{"formula": "Li2SrMgSb2", "sg": "P-3m1", "xc": "r2SCAN meta-GGA", "volume [Å³/atom]": 24.1}